Simulation summary

Task: estimate the PBE0 result for Ag2Cs3I in C2/c, No. 15.
Answer: calculated bandgap 2.72 eV

Task: estimate the DFT-PBEsol result for a neutral C interstitial defect (C_{i}) in Y8PSe4S3 in R-3m, No. 166 (32-atom simulation cell, with respect to the elemental phases).
Answer: formation enthalpy 2.55 eV